* Li4CuNI2 (space group Immm): PBEsol (remark: without LO-TO splitting) highest zone-center phonon frequency 647 cm⁻¹